Calculations on a free-standing [001] NW (diameter 1.32 nm) of orthorhombic ZrSi2 [No. 63] (30-atom Zr10Si20 repeat unit, axial transport at 300 K) with PBEsol + non-self-consistent spin-orbit coupling on rescaled r²SCAN geometries (remark: not checked against measurements) yield a ballistic conductance (Fermi level shifted by -0.2 eV) of 4.81 G₀, a ballistic conductance (Fermi level shifted by -0.1 eV) of 4.11 G₀, a ballistic conductance (Fermi level shifted by +0.1 eV) of 5.47 G₀ and a ballistic conductance (Fermi level shifted by +0.2 eV) of 6.94 G₀.